First-principles data

crystal	space group	theory	calculated Eg [eV]
Cs₂PtBr₄Cl₂	I4/mmm	HSE06	2.18
Pa₂BeB₁₀	Pbam	r2SCAN	0.00